Simulation summary

iron nickel germanide (FeNi₅Ge₃) in Pnma was studied in r²SCAN, where its max. atomic moment equals 2.44 μ_B, its saturation magnetisation μ_0M_s equals 0.00 T, its absolute spin polarisation at the Fermi level equals 0.00 % and its energetic preference for ferromagnetism over the lowest-lying alternative ordering equals -26.9 meV per magnetic atom.